According to ωB97M-V//ωB97X-D3(BJ), the formation of Nb(SiClF2)(CH3)3Cl from Nb(CH3)3Cl2 and SiF2 via gas-phase insertion (remark: this method missed its lab check on transition metals' reaction enthalpies) has a 298 K reaction enthalpy of -88.7 kJ/mol, a Gibbs free energy change for the reaction at 100 °C and 1 bar of -23.3 kJ/mol, a Gibbs free energy change for the reaction at 200 °C and 1 bar of -6.3 kJ/mol, a Gibbs free energy change for the reaction at 300 °C and 1 bar of 10.4 kJ/mol and a Gibbs free energy change for the reaction at 400 °C and 1 bar of 26.8 kJ/mol.
At the r²SCAN-D4//ωB97X-D3(BJ) level, the gas-phase protolysis GeCl3NH2 + NH3 → GeCl2(NH2)2 + HCl shows a 298 K reaction enthalpy of 39.1 kJ/mol.
At the PW6B95-D3(BJ)//ωB97X-D3(BJ) level, the gas-phase oxidative addition Ru(CH3)Cp(CO) + GeH4 → RuH(GeH3)(CH3)Cp(CO) (remark: the same calculation in ωB97M-V missed its lab check on transition metals' reaction enthalpies) shows a 298 K reaction enthalpy of -136.9 kJ/mol.
At the PBE0-D3(BJ)//ωB97X-D3(BJ) (ωB97X-V for some structures) level, the gas-phase protolysis Ru(Me-amd)2(CO)2 + HI → Ru(Me-amd)I(CO)2 + HMe-amd (HMe-amd: N,N'-dimethylacetamidine, Me-amd: N,N'-dimethylacetamidinate) (remark: the same calculation in ωB97M-V missed its lab check on transition metals' reaction enthalpies) shows a 298 K reaction enthalpy of -13.8 kJ/mol.
According to ωB97M-V//ωB97X-D3(BJ), the gas-phase ligand-exchange reaction RuHCl3 + BH3 → RuH2Cl2 + BH2Cl (remark: not checked against measurements; a ground state's spin is unsure) has a 298 K reaction enthalpy of -99.0 kJ/mol, a Gibbs free energy change for the reaction at 100 °C and 1 bar of -109.4 kJ/mol, a Gibbs free energy change for the reaction at 200 °C and 1 bar of -112.4 kJ/mol, a Gibbs free energy change for the reaction at 300 °C and 1 bar of -115.4 kJ/mol and a Gibbs free energy change for the reaction at 400 °C and 1 bar of -118.5 kJ/mol.
According to PBE0-D3(BJ)//ωB97X-D3(BJ), the gas-phase ligand-exchange reaction PtHF5 + AlH3 → PtH2F4 + AlH2F (remark: not checked against measurements; a species has a lower, rearranged form; strong spin-orbit coupling is left out) has a 298 K reaction enthalpy of -619.9 kJ/mol.
At the PBE0-D3(BJ)//ωB97X-D3(BJ) level, the gas-phase abstraction MoH2(EtCp)2 + CH3 → MoH2(cyclo[C(CH2CH2)CHCHCHCH])(EtCp) + CH4 (remark: the same calculation in ωB97M-V missed its lab check on transition metals' reaction enthalpies) shows a 298 K reaction enthalpy of -16.8 kJ/mol.
According to PW6B95-D3(BJ)//ωB97X-D3(BJ), SiH2INH2 + NH3 → SiH2(NH2)2 + HI (gas-phase protonolysis) has a 298 K reaction enthalpy of 29.1 kJ/mol.
At the ωB97M-V//ωB97X-D3(BJ) level, the protolysis reaction VCl4(g) + HN(CH3)2(g) → V(N(CH3)2)Cl3(g) + HCl(g) (remark: this method missed its lab check on transition metals' reaction enthalpies) shows a 298 K reaction enthalpy of -18.5 kJ/mol, a Gibbs free energy change for the reaction at 100 °C and 1 bar of -17.0 kJ/mol, a Gibbs free energy change for the reaction at 200 °C and 1 bar of -16.5 kJ/mol, a Gibbs free energy change for the reaction at 300 °C and 1 bar of -16.1 kJ/mol and a Gibbs free energy change for the reaction at 400 °C and 1 bar of -15.9 kJ/mol.
At the PBE0-D3(BJ)//ωB97X-D3(BJ) level, the gas-phase oxidative addition Ru(Me-amd)2(CO) + SiH2Cl2 → RuH(Me-amd)2(SiHCl2)(CO) (Me-amd: N,N'-dimethylacetamidinate) (remark: the same calculation in ωB97M-V missed its lab check on transition metals' reaction enthalpies; the bond is only partly broken in the product) shows a 298 K reaction enthalpy of -139.3 kJ/mol.
At the r²SCAN-D4//ωB97X-D3(BJ) level, the gas-phase ligand exchange TiCpCl3 + SiH3N(CH3)2 → Ti(N(CH3)2)CpCl2 + SiH3Cl (remark: not checked against measurements) shows a 298 K reaction enthalpy of 2.0 kJ/mol.
According to ωB97M-V//ωB97X-D3(BJ), the gas-phase ligand-exchange reaction NiCl2 + Zn(C2H5)2 → Ni(C2H5)Cl + Zn(C2H5)Cl (remark: not checked against measurements) has a 298 K reaction enthalpy of -14.9 kJ/mol, a Gibbs free energy change for the reaction at 100 °C and 1 bar of -12.5 kJ/mol, a Gibbs free energy change for the reaction at 200 °C and 1 bar of -12.6 kJ/mol, a Gibbs free energy change for the reaction at 300 °C and 1 bar of -12.7 kJ/mol and a Gibbs free energy change for the reaction at 400 °C and 1 bar of -12.9 kJ/mol.
At the PBE0-D3(BJ)//ωB97X-D3(BJ) level, the gas-phase ligand exchange Pt(MeCp)(CH3)3 + GeH4 → PtH(MeCp)(CH3)2 + GeH3CH3 (remark: not checked against measurements) shows a 298 K reaction enthalpy of -42.5 kJ/mol.
At the PBE0-D3(BJ)//ωB97X-D3(BJ) level, the gas-phase silylation Ir(cod)Cp + SiH4 → Ir(SiH3)(cod) + CpH (cod: 1,5-cyclooctadiene) (remark: not checked against measurements) shows a 298 K reaction enthalpy of 192.0 kJ/mol.
According to ωB97M-V//ωB97X-D3(BJ), the gas-phase ligand exchange TiH3Br + BH3 → TiH4 + BH2Br (remark: not checked against measurements) has a 298 K reaction enthalpy of 117.6 kJ/mol, a Gibbs free energy change for the reaction at 100 °C and 1 bar of 118.3 kJ/mol, a Gibbs free energy change for the reaction at 200 °C and 1 bar of 118.5 kJ/mol, a Gibbs free energy change for the reaction at 300 °C and 1 bar of 118.8 kJ/mol and a Gibbs free energy change for the reaction at 400 °C and 1 bar of 119.0 kJ/mol.
According to CCSD(T)//ωB97X-D3(BJ), the gas-phase ligand-exchange reaction WOCl4 + Ga(CH3)3 → WO(CH3)Cl3 + Ga(CH3)2Cl (remark: not checked against measurements) has a 298 K reaction enthalpy of -48.7 kJ/mol.
At the PBE0-D3(BJ)//ωB97X-D3(BJ) level, the bimolecular gas-phase abstraction step F + Ta(CH3)3Cl2 → Ta(CH2)(CH3)2Cl2 + HF (remark: the same calculation in ωB97M-V missed its lab check on transition metals' reaction enthalpies) shows a 298 K reaction enthalpy of -156.4 kJ/mol.
At the ωB97M-V//ωB97X-D3(BJ) level, the gas-phase protolysis TaH2Cp2I + HI → TaHCp2I2 + H2 (remark: this method missed its lab check on transition metals' reaction enthalpies) shows a 298 K reaction enthalpy of -68.0 kJ/mol, a Gibbs free energy change for the reaction at 100 °C and 1 bar of -61.0 kJ/mol, a Gibbs free energy change for the reaction at 200 °C and 1 bar of -59.1 kJ/mol, a Gibbs free energy change for the reaction at 300 °C and 1 bar of -57.4 kJ/mol and a Gibbs free energy change for the reaction at 400 °C and 1 bar of -55.7 kJ/mol.
According to CCSD(T)//ωB97X-D3(BJ), the gas-phase insertion HfF4 + SiF2 → Hf(SiF3)F3 (remark: the same calculation in ωB97M-V missed its lab check on transition metals' reaction enthalpies; a species has a lower isomer) has a 298 K reaction enthalpy of -57.8 kJ/mol.
According to ωB97M-V//ωB97X-D3(BJ), the gas-phase ligand exchange TiH(N(CH3)2)2Cl + SiH4 → TiH2(N(CH3)2)2 + SiH3Cl (remark: not checked against measurements) has a 298 K reaction enthalpy of 125.3 kJ/mol, a Gibbs free energy change for the reaction at 100 °C and 1 bar of 118.4 kJ/mol, a Gibbs free energy change for the reaction at 200 °C and 1 bar of 116.5 kJ/mol, a Gibbs free energy change for the reaction at 300 °C and 1 bar of 114.4 kJ/mol and a Gibbs free energy change for the reaction at 400 °C and 1 bar of 112.4 kJ/mol.
At the r²SCAN-D4//ωB97X-D3(BJ) level, the gas-phase ligand-exchange reaction CuI + Al(CH3)2Cl → CuCl + Al(CH3)2I (remark: not checked against measurements) shows a 298 K reaction enthalpy of 56.0 kJ/mol.
At the r²SCAN-D4//ωB97X-D3(BJ) level, the gas-phase protolysis Ta(CH3)Cl2F2 + HF → TaCl2F3 + CH4 (remark: the same calculation in ωB97M-V missed its lab check on transition metals' reaction enthalpies) shows a 298 K reaction enthalpy of -171.3 kJ/mol.
At the PW6B95-D3(BJ)//ωB97X-D3(BJ) level, the gas-phase oxidative addition Rh(EtCp)(CO) + H2S → RhH(EtCp)(SH)(CO) (remark: the same calculation in ωB97M-V missed its lab check on transition metals' reaction enthalpies) shows a 298 K reaction enthalpy of -146.6 kJ/mol.
According to r²SCAN-D4//ωB97X-D3(BJ), Al(C2H5)Cl2 + HCl → AlCl3 + C2H6 (gas-phase protonolysis) has a 298 K reaction enthalpy of -150.3 kJ/mol.